At the ensemble Monte Carlo (on r2SCAN's valleys corrected by HSE06, with an input set by hand) level, InVO4 [Cmcm] (bands: hse06, direction: fastest, kelvin: 300, field: 300, length: 50, alpha: 1.0) (remark: with an input chosen by hand) shows an electron drift velocity under an applied field of 300 kV/cm of 0.54 10⁷ cm/s, an electron ⟨E⟩ at 300 kV/cm of 0.053 eV, an electron ⟨v⟩ over the first 50 nm travelled at F = 300 kV/cm of 0.53 10⁷ cm/s and a Monte Carlo electron mobility along the field of 25 cm2/V·s.

At the ensemble Monte Carlo (on r2SCAN's valleys corrected by HSE06) level, rhombohedral LuCuO<sub>2</sub> [R-3m] (remark: with imaginary phonons left out) shows an electron drift velocity under an applied field of 300 kV/cm of 0.87 10⁷ cm/s.